First-principles data

a-InGaZnO4, O atom (bonded to 1 In, 1 Ga and 1 Zn; 3.49 Å from the defect) at an O vacancy holding one H (charge -1; as H on metal; the missing O was bonded to 1 In, 2 Ga and 1 Zn; nearest metals Ga at 1.5 Å, Zn at 1.7 Å, In at 2.4 Å, Ga at 2.5 Å and Ga at 2.9 Å) / r2SCAN meta-GGA (remark: not checked against measurements; a learned potential made the glass; it may ionize in a larger cell; metals trap two of the electrons, and in HSE06 such forms are almost never as stable as charge +1; without the cell's charged background, about 0.2 eV higher per unit of positive charge; with the core hole its sign may differ) / O 1s binding energy shift in the initial-state approximation, relative to the O mean in the pristine film -0.38 eV / O 1s binding energy shift in the initial-state approximation, relative to the same atom without the defect -0.17 eV
amorphous In-Ga-Zn oxide (In:Ga:Zn = 3:2:1), O atom (bonded to 3 In and 1 Ga; 3.06 Å from the defect) at an O vacancy (charge 0; the missing O was bonded to 2 In and 1 Ga; nearest metals In at 1.7 Å, In at 1.9 Å, Ga at 2.6 Å, Ga at 3.1 Å and Ga at 3.4 Å) / r2SCAN meta-GGA (remark: not checked against measurements; a learned potential made the glass; with the core hole its sign may differ) / O 1s binding energy shift in the initial-state approximation, relative to the O mean in the pristine film -0.05 eV / O 1s binding energy shift in the initial-state approximation, relative to the same atom without the defect -0.08 eV
amorphous Ga-Zn oxide (Ga:Zn = 1:5), O atom (bonded to 4 Zn; 3.09 Å from the defect) at an O vacancy holding one H (charge +1; as H on metal; the missing O was bonded to 1 Ga and 3 Zn; nearest metals Ga at 1.7 Å, Zn at 2.0 Å, Zn at 2.3 Å, Zn at 2.4 Å and Zn at 3.4 Å) / r2SCAN meta-GGA (remark: not checked against measurements; a learned potential made the glass; without the cell's charged background, about 0.2 eV higher per unit of positive charge; with the core hole its sign may differ) / O 1s binding energy shift in the initial-state approximation, relative to the O mean in the pristine film 0.50 eV / O 1s binding energy shift in the initial-state approximation, relative to the same atom without the defect 0.14 eV
amorphous phase of In-Ga-Zn-O with 2:1:2 cation stoichiometry, O atom (bonded to 1 In and 2 Ga; 2.69 Å from the defect) at interstitial H (charge +1; as a hydroxyl; nearest metals Zn at 2.4 Å, Zn at 2.4 Å, In at 2.5 Å, In at 2.6 Å and Ga at 2.7 Å) / r2SCAN meta-GGA (remark: not checked against measurements; a learned potential made the glass; without the cell's charged background, about 0.2 eV higher per unit of positive charge; with the core hole its sign may differ) / O 1s binding energy shift in the initial-state approximation, relative to the O mean in the pristine film 0.42 eV / O 1s binding energy shift in the initial-state approximation, relative to the same atom without the defect 0.13 eV
amorphous In-Ga oxide (In:Ga = 1:2), O atom (bonded to 2 In and 2 Ga; 2.72 Å from the defect) at interstitial H (charge -1; as H on metal; nearest metals Ga at 1.6 Å, Ga at 1.8 Å, Ga at 2.9 Å, Ga at 3.1 Å and In at 3.2 Å) / r2SCAN meta-GGA (remark: not checked against measurements; a learned potential made the glass; usually not the lowest form at this charge; includes a lasting rearrangement of the glass; without the cell's charged background, about 0.2 eV higher per unit of positive charge; with the core hole its sign may differ) / O 1s binding energy shift in the initial-state approximation, relative to the O mean in the pristine film 0.21 eV / O 1s binding energy shift in the initial-state approximation, relative to the same atom without the defect -0.14 eV
a-Ga2O3, O atom (bonded to 3 Ga; 2.68 Å from the defect) at interstitial H (charge -1; as a hydroxyl; nearest metals Ga at 2.4 Å, Ga at 2.4 Å, Ga at 2.6 Å, Ga at 2.6 Å and Ga at 2.6 Å) / r2SCAN meta-GGA (remark: not checked against measurements; a learned potential made the glass; metals trap two of the electrons; includes a lasting rearrangement of the glass; without the cell's charged background, about 0.2 eV higher per unit of positive charge; with the core hole its sign may differ) / O 1s binding energy shift in the initial-state approximation, relative to the O mean in the pristine film -0.33 eV / O 1s binding energy shift in the initial-state approximation, relative to the same atom without the defect -0.18 eV
gallium zinc oxide (amorphous, 1 Ga per 2 Zn), O atom (neighbours Ga at 1.87 Å (which has 4 O), Zn at 2.00 Å (4 O), Zn at 2.05 Å (4 O), Zn at 2.13 Å (4 O)), non-defective cell, melt-quench realization 7 / r2SCAN meta-GGA (remark: not checked against measurements; a learned potential made the glass) / O 1s binding energy shift in the initial-state approximation, relative to the O mean in the pristine film -0.07 eV
amorphous In-Zn oxide (In:Zn = 5:1), O atom (bonded to 3 In; 3.10 Å from the defect) at two interstitial H from a split H2 (charge 0; as one H on metal and a hydroxyl; the metals nearest to either H are In at 1.8 Å, Zn at 2.3 Å, In at 2.6 Å, In at 2.8 Å and In at 3.2 Å) / r2SCAN meta-GGA (remark: not checked against measurements; a learned potential made the glass; with the core hole its sign may differ) / O 1s binding energy shift in the initial-state approximation, relative to the O mean in the pristine film 0.04 eV / O 1s binding energy shift in the initial-state approximation, relative to the same atom without the defect 0.00 eV
indium zinc oxide (amorphous, 2 In per 1 Zn), O atom (bonded to 3 In; 2.51 Å from the defect) at an O vacancy (charge +2; the missing O was bonded to 4 In and 1 Zn; nearest metals In at 2.3 Å, In at 2.3 Å, Zn at 2.4 Å, In at 2.4 Å and In at 2.5 Å) / r2SCAN meta-GGA (remark: not checked against measurements; a learned potential made the glass; without the cell's charged background, about 0.2 eV higher per unit of positive charge; with the core hole its sign may differ) / O 1s binding energy shift in the initial-state approximation, relative to the O mean in the pristine film 0.28 eV / O 1s binding energy shift in the initial-state approximation, relative to the same atom without the defect 0.15 eV
gallium zinc oxide (amorphous, 2 Ga per 1 Zn), O atom (bonded to 2 Ga and 1 Zn; 1.63 Å from the defect) at an O vacancy with one H 3.4 Å away (charge +1; as H on metal; the missing O was bonded to 2 Ga and 1 Zn; the metals nearest to the vacant site are Ga at 1.7 Å, Ga at 2.0 Å, Zn at 2.1 Å, Ga at 3.3 Å and Zn at 3.4 Å) / r2SCAN meta-GGA (remark: not checked against measurements; a learned potential made the glass; without the cell's charged background, about 0.2 eV higher per unit of positive charge; with the core hole its sign may differ) / O 1s binding energy shift in the initial-state approximation, relative to the O mean in the pristine film 0.37 eV / O 1s binding energy shift in the initial-state approximation, relative to the same atom without the defect 0.85 eV
amorphous In-Zn oxide (In:Zn = 1:5), O atom (bonded to 4 Zn; 3.12 Å from the defect) at interstitial H (charge +1; as a hydroxyl; nearest metals Zn at 2.3 Å, Zn at 2.4 Å, Zn at 2.6 Å, Zn at 2.7 Å and Zn at 2.8 Å) / r2SCAN meta-GGA (remark: not checked against measurements; a learned potential made the glass; includes a lasting rearrangement of the glass; without the cell's charged background, about 0.2 eV higher per unit of positive charge; with the core hole its sign may differ) / O 1s binding energy shift in the initial-state approximation, relative to the O mean in the pristine film -0.05 eV / O 1s binding energy shift in the initial-state approximation, relative to the same atom without the defect -0.04 eV
amorphous phase of In-Ga-Zn-O with 1:1:2 cation stoichiometry, O atom (bonded to 2 In and 1 Zn; 2.79 Å from the defect) at an O vacancy (charge +2; the missing O was bonded to 1 In and 2 Ga; nearest metals Ga at 1.8 Å, In at 2.4 Å, Ga at 2.7 Å, Ga at 3.2 Å and In at 3.6 Å) / r2SCAN meta-GGA (remark: not checked against measurements; a learned potential made the glass; without the cell's charged background, about 0.2 eV higher per unit of positive charge; with the core hole its sign may differ) / O 1s binding energy shift in the initial-state approximation, relative to the O mean in the pristine film -0.30 eV / O 1s binding energy shift in the initial-state approximation, relative to the same atom without the defect 0.29 eV
amorphous In-Ga oxide (In:Ga = 1:5), O atom (bonded to 3 Ga; 3.76 Å from the defect) at interstitial H (charge +1; as a hydroxyl; nearest metals Ga at 2.5 Å, In at 2.6 Å, Ga at 2.6 Å, In at 2.6 Å and Ga at 2.7 Å) / r2SCAN meta-GGA (remark: not checked against measurements; a learned potential made the glass; without the cell's charged background, about 0.2 eV higher per unit of positive charge; with the core hole its sign may differ) / O 1s binding energy shift in the initial-state approximation, relative to the O mean in the pristine film 0.23 eV / O 1s binding energy shift in the initial-state approximation, relative to the same atom without the defect 0.11 eV
amorphous phase of In-Ga-Zn-O with 5:1:3 cation stoichiometry, O atom (bonded to 4 In; 3.72 Å from the defect) at interstitial H (charge -1; as H on metal; nearest metals In at 1.8 Å, In at 2.0 Å, Zn at 2.5 Å, Zn at 2.7 Å and In at 2.9 Å) / r2SCAN meta-GGA (remark: not checked against measurements; a learned potential made the glass; usually not the lowest form at this charge; without the cell's charged background, about 0.2 eV higher per unit of positive charge; with the core hole its sign may differ) / O 1s binding energy shift in the initial-state approximation, relative to the O mean in the pristine film -0.10 eV / O 1s binding energy shift in the initial-state approximation, relative to the same atom without the defect -0.17 eV
indium gallium oxide (amorphous, 1 In per 1 Ga), O atom (bonded to 1 In and 2 Ga; 2.36 Å from the defect) at an O vacancy with one H 2.1 Å away (charge -1; as H on metal; the missing O was bonded to 1 In and 2 Ga; the metals nearest to the vacant site are Ga at 1.4 Å, In at 1.7 Å, Ga at 2.5 Å, Ga at 3.4 Å and Ga at 3.4 Å) / r2SCAN meta-GGA (remark: not checked against measurements; a learned potential made the glass; the structure isn't a minimum in HSE06; metals trap two of the electrons, and in HSE06 such forms are almost never as stable as charge +1; without the cell's charged background, about 0.2 eV higher per unit of positive charge; with the core hole its sign may differ) / O 1s binding energy shift in the initial-state approximation, relative to the O mean in the pristine film -0.42 eV / O 1s binding energy shift in the initial-state approximation, relative to the same atom without the defect -0.58 eV
amorphous phase of In-Ga-Zn-O with 2:3:1 cation stoichiometry, O atom (bonded to 2 In and 1 Ga; 3.95 Å from the defect) at an O vacancy (charge +2; the missing O was bonded to 1 In and 2 Ga; nearest metals Ga at 1.9 Å, In at 2.0 Å, Ga at 2.2 Å, In at 2.9 Å and Ga at 3.6 Å) / r2SCAN meta-GGA (remark: not checked against measurements; a learned potential made the glass; includes a lasting rearrangement of the glass; without the cell's charged background, about 0.2 eV higher per unit of positive charge; with the core hole its sign may differ) / O 1s binding energy shift in the initial-state approximation, relative to the O mean in the pristine film -0.13 eV / O 1s binding energy shift in the initial-state approximation, relative to the same atom without the defect -0.08 eV
gallium zinc oxide (amorphous, 5 Ga per 1 Zn), O atom (bonded to 2 Ga and 1 Zn; to 3 Ga and 1 Zn without the defect; 2.87 Å from the defect) at an O vacancy holding two H (charge +2; as one H on metal and a hydroxyl; the missing O was bonded to 3 Ga; nearest metals Ga at 1.6 Å, Ga at 2.6 Å, Ga at 3.0 Å, Ga at 3.3 Å and Ga at 3.3 Å) / r2SCAN meta-GGA (remark: not checked against measurements; a learned potential made the glass; without the cell's charged background, about 0.2 eV higher per unit of positive charge; with the core hole its sign may differ) / O 1s binding energy shift in the initial-state approximation, relative to the O mean in the pristine film -0.01 eV / O 1s binding energy shift in the initial-state approximation, relative to the same atom without the defect 0.01 eV
amorphous In-Ga-Zn oxide (In:Ga:Zn = 3:1:1), O atom (bonded to 2 In and 1 Zn; 2.70 Å from the defect) at an O vacancy holding two H (charge 0; as two H on metals; the missing O was bonded to 3 In and 1 Zn; nearest metals In at 2.1 Å, In at 2.1 Å, Zn at 2.3 Å, In at 2.5 Å and Zn at 2.9 Å) / r2SCAN meta-GGA (remark: not checked against measurements; a learned potential made the glass; with the core hole its sign may differ) / O 1s binding energy shift in the initial-state approximation, relative to the O mean in the pristine film 0.23 eV / O 1s binding energy shift in the initial-state approximation, relative to the same atom without the defect -0.10 eV
amorphous phase of In-Ga-Zn-O with 1:2:1 cation stoichiometry, O atom (bonded to 1 In, 1 Ga and 1 Zn; 3.75 Å from the defect) at interstitial H (charge -1; as a hydroxyl; nearest metals Zn at 2.2 Å, Ga at 2.2 Å, In at 2.7 Å, Zn at 2.8 Å and Ga at 3.1 Å) / r2SCAN meta-GGA (remark: not checked against measurements; a learned potential made the glass; metals trap two of the electrons, and in HSE06 such forms are almost never as stable as charge +1; without the cell's charged background, about 0.2 eV higher per unit of positive charge; with the core hole its sign may differ) / O 1s binding energy shift in the initial-state approximation, relative to the O mean in the pristine film 0.01 eV / O 1s binding energy shift in the initial-state approximation, relative to the same atom without the defect 0.03 eV
gallium zinc oxide (amorphous, 1 Ga per 1 Zn), O atom (neighbours Ga at 1.84 Å (which has 4 O), Ga at 1.85 Å (4 O), Ga at 2.01 Å (5 O)), non-defective cell, melt-quench realization 4 / r2SCAN meta-GGA (remark: not checked against measurements; a learned potential made the glass) / O 1s binding energy shift in the initial-state approximation, relative to the O mean in the pristine film 0.28 eV
amorphous phase of In-Ga-Zn-O with 2:1:3 cation stoichiometry, O atom (bonded to 3 In and 1 Zn; 2.90 Å from the defect) at interstitial H (charge -1; as H on metal; nearest metals Zn at 1.7 Å, Zn at 1.9 Å, Zn at 2.5 Å, Zn at 2.8 Å and Zn at 3.1 Å) / r2SCAN meta-GGA (remark: not checked against measurements; a learned potential made the glass; usually not the lowest form at this charge; includes a lasting rearrangement of the glass; without the cell's charged background, about 0.2 eV higher per unit of positive charge; with the core hole its sign may differ) / O 1s binding energy shift in the initial-state approximation, relative to the O mean in the pristine film -0.33 eV / O 1s binding energy shift in the initial-state approximation, relative to the same atom without the defect -0.17 eV
amorphous phase of In-Ga-Zn-O with 1:4:1 cation stoichiometry, O atom (bonded to 1 Ga and 2 Zn; 2.08 Å from the defect) at an O vacancy (charge 0; the missing O was bonded to 3 Ga; nearest metals Ga at 2.2 Å, Ga at 2.3 Å, Ga at 2.3 Å, Zn at 2.8 Å and Ga at 3.1 Å) / r2SCAN meta-GGA (remark: not checked against measurements; a learned potential made the glass; includes a lasting rearrangement of the glass; with the core hole its sign may differ) / O 1s binding energy shift in the initial-state approximation, relative to the O mean in the pristine film -0.32 eV / O 1s binding energy shift in the initial-state approximation, relative to the same atom without the defect 0.08 eV
indium gallium oxide (amorphous, 2 In per 1 Ga), O atom (bonded to 3 In; 2.79 Å from the defect) at interstitial H (charge +1; as a hydroxyl; nearest metals In at 2.6 Å, In at 2.8 Å, In at 2.8 Å, Ga at 3.3 Å and In at 3.6 Å) / r2SCAN meta-GGA (remark: not checked against measurements; a learned potential made the glass; without the cell's charged background, about 0.2 eV higher per unit of positive charge; with the core hole its sign may differ) / O 1s binding energy shift in the initial-state approximation, relative to the O mean in the pristine film -0.53 eV / O 1s binding energy shift in the initial-state approximation, relative to the same atom without the defect -0.31 eV
amorphous phase of In-Ga-Zn-O with 4:1:1 cation stoichiometry, O atom (bonded to 2 In, 1 Ga and 1 Zn; 3.23 Å from the defect) at an O vacancy (charge 0; the missing O was bonded to 2 In and 1 Ga; nearest metals In at 1.3 Å, In at 1.9 Å, Ga at 2.6 Å, Zn at 3.1 Å and In at 3.9 Å) / r2SCAN meta-GGA (remark: not checked against measurements; a learned potential made the glass; with the core hole its sign may differ) / O 1s binding energy shift in the initial-state approximation, relative to the O mean in the pristine film 0.23 eV / O 1s binding energy shift in the initial-state approximation, relative to the same atom without the defect 0.03 eV